Calculated properties

Na2CeWN4 in Pmn21 / r2SCAN meta-GGA / ΔHf: -0.89 eV/atom
C14 Laves phase Re2Sm / r2SCAN meta-GGA / ωp: 3.69 eV / Fermi velocity vF (rms): 3.54 ×10⁵ m/s / ρλ: 15.0 ×10⁻¹⁶ Ω m² / minimum unscreened plasma frequency: 3.64 eV / ωp,max: 3.80 eV / figure of merit ρλ along the optimal transport axis: 13.7 ×10⁻¹⁶ Ω m²